Simulation summary

1. intermetallic Y3Co2Pt (P4/mmm): DFT-r2SCAN nearest neighbours (Y–Co) 2.93 Å, nearest neighbours (Y–Pt) 2.99 Å